According to PBEsol, neutral Nb_Ta in cubic TaNb₃C₄ (Pm3̄m, #221) (32-atom host supercell, chemical potentials taken from the elemental phases) has an energy of formation of 0.10 eV.

According to r²SCAN, the (111) surface of VPt3 (Pm-3m) (13.6 Å film) has a magnetic moment per atom of 0.29 Bohr magnetons per atom.

At the r2SCAN+rVV10 level, the (100) tetragonal RuCuAl₄ surface (I422, #97) (d_slab = 11.9 Å) shows an average DOS within approximately ±0.2 eV of the Fermi level of 0.436 states/eV per atom.

At the PBEsol level, neutral V_In in rhombohedral InAlSb₂ (R3m, #160) (28-atom host supercell, chemical potentials taken from the elemental phases) shows an energy of formation of 2.09 eV.

According to EAM (force field), cubic Al₃Cu (Pm3̄m, #221) has an alloy formation energy referenced to the Fm3̄m phases of copper and aluminum of -120.1 meV/atom.

According to PBE, tetragonal CsLiBr₂ (P4/nmm, #129) has a lattice parameter a of 5.229 Å and a cell length c of 10.12 Å.

At the PET-MAD-S 1.6 (machine-learned potential) level, the (100) monoclinic Hf₃Zr₂N₅ surface (C2/m, #12) (d_slab = 9.3 Å) shows a surface energy per unit area of 2.62 J m⁻².

At the PBE level, the (001) rocksalt yttrium monosulfide surface (d_slab = 8.3 Å) shows a workfunction of 2.40 eV.